Calculated properties

crystal  space group  system  method  remark  ΔE_sub [eV]
Pb6Se5Te  P-3m1  Pb-site Na (Na_Pb) (site 1 of 3), 1-in-18 replacement  optB88-vdW  doubtful: it includes the strain energy of another functional's geometry  -0.53
Rb2ZnP2Se6  P-1  Se-site Cl (Cl_Se) (site 5 of 6), 1-in-24 replacement  HSE06  doubtful: it includes the strain energy of another functional's geometry  0.14
Zr3N2S  P6_3/mmc  S-site C (C_S), 1-in-6 replacement  r²SCAN  -  2.62
Hf3Si2  P4/mbm  Sb substituting for Si, 1 in 12  SevenNet-0 (machine-learned potential)  -  0.95
Hf2TiTe6  P-3m1  Te-site Se (Se_Te) (site 1 of 3), 1-in-24 replacement  r²SCAN  doubtful: it includes the strain energy of another functional's geometry  -0.83
Pt5GaAs  P4/mmm  Sn substituting for As, 1 in 4  MACE-MPA-0 (machine-learned potential)  -  0.23
α-iron disilicide  -  Fe-site Ca (Ca_Fe), 1-in-8 replacement  r2SCAN+rVV10  -  5.16
Fe5Co2Ni  R3m  Fe-site Ag (Ag_Fe) (site 2 of 5), 1-in-20 replacement  r²SCAN  -  1.10
rock-salt GaTe  Fm-3m  Pt substituting for Ga, 1 in 27  MACE-MPA-0 (machine-learned potential)  -  -0.10
YSc3Sb4  Cmmm  Ca substituting for Sc (site 1 of 2), 1 in 12  PBEsol  -  0.57
Cu2B2SSe3  C2  Cu-site Zn (Zn_Cu), 1-in-8 replacement  r2SCAN+D4  -  1.37
NbWCo4  P-3m1  Nb-site Zr (Zr_Nb), 1-in-6 replacement  HSE06  doubtful: it includes the strain energy of another functional's geometry  -0.27